Simulation summary

RbEr2Cu3S5 (rubidium erbium copper sulfide) (Cmcm, orthorhombic); r2SCAN meta-GGA; ΔHf: -1.46 eV per atom
C2H13B11KNO (C2/m, monoclinic); r²SCAN+rVV10; ΔHf: -0.32 eV per atom
Pd-Pt-Bi compound PdPtBi4 (P21/c, monoclinic); r²SCAN+rVV10; ΔHf: -0.23 eV per atom
Cs2BaSrF6 (cesium barium strontium fluoride) (P21/c, monoclinic); r2SCAN meta-GGA; ΔHf: -3.63 eV per atom
La-Zn-Ga compound La2ZnGa (P4/mmm, tetragonal); r2SCAN meta-GGA; ΔHf: -0.48 eV per atom
Ni4Pt (Imma); r2SCAN meta-GGA; ΔHf: 0.00 eV per atom
W3FeB4 (tungsten iron boride) (Pmm2, orthorhombic); r2SCAN meta-GGA; ΔHf: -0.33 eV per atom
Sc3GeN (Cmcm, orthorhombic); r2SCAN meta-GGA; ΔHf: -1.30 eV per atom